Simulation summary

crystal, space group, case, theory, remark, result
Re3SnS4Te4, R3m, "As_S (next to 3 Re), 1 in 16", r2SCAN, -, substitution energy 0.95 eV
SrMg2In6, Immm, "(100) surface, 4.4 Å film", WC, doubtful: it includes the strain energy of another functional's geometry, specific surface energy 0.67 J/m^2
Hf3Ir2Au3, P-62m, "Cd substituting for Au, 1 in 9", PET-OMAD-S (machine-learned potential), -, substitution energy 0.47 eV
ordered KSbSe0.5Te1.5, P1, "neutral Se_Sb (site 1 of 2), 32-atom cell, from the pure elements", PBEsol, -, formation energy 1.05 eV
CdGa4O7, C2/c, "neutral V_Ga (site 2 of 2), 24-atom cell", r2SCAN, -, total spin magnetic moment of the cell 3 μ_B; largest local spin magnetic moment μ_spin 0.790 μ_B
Ti4N, Pm-3m, "F_N, 12.5% F", vdW-DF2, -, mean density of states in a window of roughly ±0.4 eV centred on EF 1.004 states/eV per atom
Hg3Zn2Te5, C2, -, Stillinger-Weber (force field), -, volume per atom 31.5 Å³/atom
PdSeS, P2_13, -, MACE-MPA-0 (machine-learned potential), -, elastic Debye temperature θD 235.8 K
MgSc4RuGa2, R-3m, "neutral V_Sc (14-fold site), 32-atom cell", MS0, -, mean density of states in a window of roughly ±0.4 eV centred on EF 0.462 states/eV per atom
L21 MnCo2Ge, -, "Lu_Mn, 1 in 8", r2SCAN, -, mean density of states in a window of roughly ±0.4 eV centred on EF 0.385 states/eV per atom; near-EF spin polarization 51.94 %; total spin magnetic moment of the cell 36.2 μ_B; largest local spin magnetic moment μ_spin 3.358 μ_B
Mg2CdZn3S6, Cm, "Br substituting for S (next to 2 Cd and 2 Zn), 1 in 12", PBEsol, doubtful: it relaxed to a cell whose proportions differ from the given one's by over 8%, total spin magnetic moment of the cell 0.556 μ_B; largest local spin magnetic moment μ_spin 0.048 μ_B
La5Ru2Ga, Fmmm, "Lu_La (site 1 of 3), 1 in 20", MS-B86bl, doubtful: it includes the strain energy of another functional's geometry, substitution energy -0.17 eV
TaWMo2C4, P3m1, "(11-20) surface, 5.8 Å film", LDA, doubtful: it includes the strain energy of another functional's geometry, specific surface energy 3.87 J/m^2
Ba2TiSnO6, Fm-3m, "F_O, 1 in 24", PBEsol, doubtful: the cell isn't fully relaxed, total spin magnetic moment of the cell 0.494 μ_B; largest local spin magnetic moment μ_spin 0.114 μ_B
Pb4SnS2Se3, Cm, "(010) surface, 8.5 Å film", PBEsol, -, calculated minimum direct energy gap 0.966 eV
Chevrel phase CaMo6Se8, -, "P_Se (next to 1 Ca and 3 Mo), 1 in 16", PET-MAD-S 1.6 (machine-learned potential), -, substitution energy 1.01 eV